{"formula": "trigonal ZrSSe", "sg": "P3m1, #156", "xc": "rev-vdW-DF2", "Hill shear modulus [GPa]": 25.65, "Young's modulus (Voigt–Reuss–Hill average) [GPa]": 62.66, "elastic constant C11 [GPa]": 126.0, "elastic constant C12 [GPa]": 26.20, "elastic constant C13 [GPa]": 10.30}